{"compound": "quartz (silicon dioxide)", "space_group": "#154", "system": "interstitial Li adjacent to a Sn substitutional on Si, charge 0, spin 1/2, about C1 symmetry, nucleus: Sn with 4 O at 1.96 to 2.11 Å, part of the defect and with the most spin", "method": "r2SCAN on HSE06 geometries", "remark": "the isotropic part lacks core polarization", "¹¹⁹Sn isotropic hyperfine parameter [MHz]": -16213, "anisotropic ¹¹⁹Sn hyperfine coupling constant b (A∥ = a + 2b) [MHz]": -204}
{"compound": "wurtzite GaN", "space_group": "P63mc", "system": "Sn on Ga's site next to interstitial H, charge +1, spin 1/2, about Cs symmetry, nucleus: Sn with 3 N at 2.07 to 2.08 Å, part of the defect and with the most spin", "method": "PBEsol on HSE06 geometries", "remark": "this charge is never the stable one; the isotropic part lacks core polarization", "¹¹⁹Sn isotropic hyperfine parameter [MHz]": -10123, "anisotropic ¹¹⁹Sn hyperfine coupling constant b (A∥ = a + 2b) [MHz]": -255}
{"compound": "rutile SnO2", "space_group": "P42/mnm", "system": "Sc on Sn's site, charge 0, spin 1/2, about Cs symmetry, nucleus: Sn with 6 O at 2.04 to 2.07 Å, 4.71 Å from the atom with the most spin", "method": "r2SCAN on HSE06 geometries", "remark": "the isotropic part lacks core polarization", "¹¹⁹Sn isotropic hyperfine parameter [MHz]": 22.9, "anisotropic ¹¹⁹Sn hyperfine coupling constant b (A∥ = a + 2b) [MHz]": 0.39}
{"compound": "zincblende gallium(III) arsenide", "space_group": "#216", "system": "Sn substitutional on Ga adjacent to an O substitutional on As, charge +1, spin 1/2, about C3v symmetry, nucleus: Sn with 3 As at 2.61 Å and 1 O at 2.97 Å, part of the defect and with the most spin", "method": "DD-PBE0 on HSE06 geometries", "remark": "this charge is never the stable one; the isotropic part lacks core polarization", "¹¹⁹Sn isotropic hyperfine parameter [MHz]": -4221, "anisotropic ¹¹⁹Sn hyperfine coupling constant b (A∥ = a + 2b) [MHz]": -292}
{"compound": "β-gallium(III) oxide", "system": "Sn substitutional on Ga adjacent to a Fe substitutional on Ga, charge +1, spin 5/2, on the Ga site with 6 O at a mean 2.00 Å and the Ga site with 6 O at a mean 2.00 Å, about C1 symmetry, nucleus: Sn with 6 O at 2.01 to 2.10 Å, part of the defect, 3.19 Å from the atom with the most spin", "method": "PBEsol on HSE06 geometries", "remark": "the isotropic part lacks core polarization", "¹¹⁹Sn isotropic hyperfine parameter [MHz]": -0.82, "anisotropic ¹¹⁹Sn hyperfine coupling constant b (A∥ = a + 2b) [MHz]": -0.72}
{"compound": "A-type lanthana", "system": "Sn substitutional on La, charge 0, spin 1/2, about C3v symmetry, nucleus: Sn with 4 O at 2.09 to 2.10 Å, part of the defect and with the most spin", "method": "DFT-HSE06", "remark": "this charge is never the stable one; the isotropic part lacks core polarization", "¹¹⁹Sn isotropic hyperfine parameter [MHz]": -13449, "anisotropic ¹¹⁹Sn hyperfine coupling constant b (A∥ = a + 2b) [MHz]": -216}